We ran HSE on Gd_Pb in galena (lead(II) sulfide) and found that its closest gadolinium–sulfur distance, charge state +1 is 2.81 Å and its distance of the Gd atom from the lattice site, charge +1 is 0.01 Å.